First-principles data

At the HSE06 on r2SCAN geometries level, an O atom (bonded to 3 Zn at 1.85 to 1.91 Å) in amorphous InGaZnO4 of low density (4.75 g/cm³) (defect-free, quenched sample 7) (remark: such values missed their lab check; a learned potential made the glass) shows a ¹⁷O quadrupolar coupling constant C_Q of 4.27 MHz.